DFT results

HSE06-D3(BJ)//r2SCAN+rVV10 with a ωB97M-V cluster correction gives the reaction O-SiH(NMe2)2* + H2O → O-Si(NMe2)2(OH)* + H2 (co-reactant's ligand exchange; following O-H* + SiH(NMe2)3 → O-SiH(NMe2)2* + HNMe2; the grafted Si is bonded to one O of the surface) on (101) surface of α-cristobalite SiO₂ with 4.9 Q³ silanols per nm² (simulation cell of area 1.63 nm²) (remark: r2SCAN+rVV10 missed its lab check on barriers; a higher saddle may lie on the way) an activation barrier (from the adsorbed state) of 1.95 eV, a transition-state energy (relative to the separated reactants) of 1.26 eV and a reverse barrier (from the adsorbed products) of 1.94 eV.

rev-vdW-DF2//r2SCAN+rVV10 gives the reaction N-ZrCl(NH2)2* + NH3 → N-Zr(NH2)3* + HCl (co-reactant's ligand exchange; following N-H* + ZrCl4 → N-ZrCl3* + HCl and then N-ZrCl3* + NH3 → N-ZrCl2(NH2)* + HCl and then N-ZrCl2(NH2)* + NH3 → N-ZrCl(NH2)2* + HCl; the grafted Zr is bonded to one N and three NH2 of the surface) on β-Si3N4(0001) with 6.0 NH2 and 6.0 NH per nm² (1.50 nm² cell) (remark: r2SCAN+rVV10 missed its lab check on barriers) an activation barrier (from the adsorbed state) of 0.77 eV, a transition-state energy (relative to the separated reactants) of 0.31 eV, a reverse barrier (from an intermediate) of 0.75 eV and an overall barrier (largest rise from any state to a later one, desorption included) of 2.09 eV.

r2SCAN+rVV10 predicts that the etch step (*Ge)2(*GeH)Ge• + HCl(g) → (*Ge)2(*GeH)GeCl + H(g) (the dangling bond taking Cl from HCl) on germanium (100) surface in the 2×1 reconstruction with one hydrogen atom at each end of every dimer (in-plane cell area of 1.28 nm²) (remark: this method missed its lab check on barriers; semilocal DFT tends to lower or remove radicals' barriers) has an activation barrier (from the adsorbed state) of 1.04 eV, a transition-state energy (relative to the separated reactants) of 0.80 eV, a reverse barrier (from the adsorbed products) of 0.04 eV and an overall barrier (largest rise from any state to a later one, desorption included) of 1.04 eV.